DFT results

Within rSCAN, magnesium aluminate spinel in No. 227 ([110] axis strained uniaxially by -0.8%) is found to have a computed minimum direct band gap of 6.209 eV.